DFT results

crystal & system & theory & remark & log10 of the equilibrium fractional coverage by the intact molecule, ignoring reactions (250 °C) \\
\hline
bare Ru(0001) & methanesulfonic acid adsorbed, 1.01 nm² cell, gas at 10 Pa & transition-state theory on r²SCAN+rVV10 & a lower, reacted state exists & -2.2 \\
SiOCH, modeled as methylated amorphous SiO2 with 2.8 Si-CH3 and 1.4 OH per nm² & tricarbonyl(trimethylenemethane)ruthenium adsorbed on a full inhibitor layer of 1,3-diisopropylimidazol-2-ylidene (bound by IiPr + H* → C9H17N2*; 0.7 per nm²), surface cell area 1.45 nm², p = 10 Pa & transition-state theory on r²SCAN+rVV10 & not checked against measurements; one patch of a glass that a learned potential made; the slab may have a lower form; with estimated vibrations & -9.1 \\
amorphous Ta2O5 film surface with an areal OH density of 4.7/nm² & dicarbonyl(methylcyclopentadienyl)(nitrosyl)molybdenum adsorbed, surface cell area 1.27 nm², p = 10 Pa & transition-state theory on rev-vdW-DF2//r²SCAN+rVV10 & not checked against measurements; one patch of a glass that a learned potential made; the slab has a lower form & -5.2 \\
hydroxylated (0001) surface of hexagonal La2O3 with 10.0 OH groups per nm² & tricarbonyl(2,3-dimethylbutadiene)ruthenium adsorbed, surface cell area 1.20 nm², p = 10 Pa & transition-state theory on ωB97M-V//r²SCAN+rVV10 & not checked against measurements; the slab has a lower form; the surface has many forms, and lower ones may exist & -6.5 \\
Si(100)-(2×1), with one H on each dimer atom & MoOCl4 adsorbed, 1.18 nm² cell, gas at 10 Pa & transition-state theory on optB88-vdW//r²SCAN+rVV10 & not checked against measurements; an electron probably moves on adsorption & -4.6 \\
model native oxide of Mo: a-MoO3, 4.1 OH nm⁻² & HfCl4 adsorbed on a full inhibitor layer of bis(dimethylamino)dimethylsilane (bound by SiMe2(NMe2)2 + H* → SiC4H12N* + C2H7N; 2.0 per nm²), less one molecule per cell,, surface cell area 1.46 nm², p = 10 Pa & transition-state theory on r²SCAN+rVV10 & not checked against measurements; one patch of a glass that a learned potential made; with estimated vibrations & -2.1 \\
wurtzite CoO(0001) with 5.7 bridging OH per nm² (a model of cobalt's native oxide) & tetrakis(dimethylamido)hafnium adsorbed on a full inhibitor layer of 3-hexyne (bound by hexyne + H* → C6H11*; 2.8 per nm²), less one molecule per cell,, 1.40 nm² cell, gas at 10 Pa & transition-state theory on r²SCAN+rVV10 & not checked against measurements; it binds more strongly between the inhibitors; rates may be too high at low temperature; with estimated vibrations & -7.0 \\
bare WC(0001), ending in W & tricarbonyl(trimethylenemethane)ruthenium adsorbed on a full inhibitor layer of aniline (bound by aniline → C6H6N* + ½ H2; 3.4 per nm²), less one molecule per cell,, 0.88 nm² cell, gas at 10 Pa & transition-state theory on optB88-vdW//r²SCAN+rVV10 & not checked against measurements; the layer has a lower form; with estimated vibrations & 0.0 \\
bare (111) face of platinum & tricarbonyl(trimethylenemethane)ruthenium adsorbed on a full inhibitor layer of acetic acid (bound by AcOH → C2H3O2* + ½ H2; 7.2 per nm²), surface cell area 1.67 nm², p = 10 Pa & transition-state theory on optB88-vdW//r²SCAN+rVV10 & not checked against measurements; with estimated vibrations & -10.2 \\
amorphous WO3 with 4.1 OH per nm² (a model of tungsten's native oxide), carrying the product of O-H* + Mo(cht)(CO)3 → O-Mo(CO)3(cht·H)* & H2 adsorbed, surface cell area 1.46 nm², p = 10 Pa & transition-state theory on rev-vdW-DF2//r²SCAN+rVV10 & not checked against measurements; one patch of a glass that a learned potential made; the precursor's own reaction is doubtful & -7.1 \\
dimerized (100) face of Si0.5Ge0.5 (2×1 reconstruction, every dimer atom singly Cl-terminated) & SiH3Cl adsorbed, surface cell area 1.22 nm², p = 10 Pa & transition-state theory on r²SCAN+rVV10 & not checked against measurements; one random arrangement of the alloy & -9.4 \\
amorphous TiO2 with 4.1 OH per nm², carrying the product of O-H* + MoO2(acac)2 → O-MoO2(acac)* + Hacac & H2 adsorbed, 1.46 nm² cell, gas at 10 Pa & transition-state theory on HSE06-D3(BJ)//r²SCAN+rVV10 & not checked against measurements; one patch of a glass that a learned potential made; the precursor's own reaction is doubtful & -7.9 \\
bare Cu(111) & tricarbonyl(trimethylenemethane)ruthenium adsorbed on a full inhibitor layer of 1,3-diisopropylimidazol-2-ylidene (bound by IiPr → IiPr*; 1.3 per nm²), less one molecule per cell,, 1.48 nm² cell, gas at 10 Pa & transition-state theory on r²SCAN+rVV10 & not checked against measurements; with estimated vibrations & -3.0 \\
bare TiN(100) & bis(N,N'-diisopropylacetamidinato)manganese adsorbed on a full inhibitor layer of aniline (bound by aniline → C6H6N* + ½ H2; 4.5 per nm²), 1.78 nm² cell, gas at 10 Pa & transition-state theory on rev-vdW-DF2//r²SCAN+rVV10 & not checked against measurements; with estimated vibrations & -11.7 \\
a-Al2O3 with 7.2 F/nm² & tricarbonyl(trimethylenemethane)ruthenium adsorbed on a full inhibitor layer of aniline (bound by aniline → aniline*; 0.9 per nm²), surface cell area 1.11 nm², p = 10 Pa & transition-state theory on r²SCAN+rVV10 & not checked against measurements; one patch of a glass that a learned potential made; the slab has a lower form; with estimated vibrations & -7.3 \\
amorphous HfO2 film surface with an areal OH density of 6.7/nm² & HfCl4 adsorbed on a full inhibitor layer of dichlorodimethylsilane (bound by SiMe2Cl2 + H* → SiC2H6Cl* + HCl; 3.3 per nm²), surface cell area 1.19 nm², p = 10 Pa & transition-state theory on rev-vdW-DF2//r²SCAN+rVV10 & not checked against measurements; one patch of a glass that a learned potential made; with estimated vibrations & -8.8 \\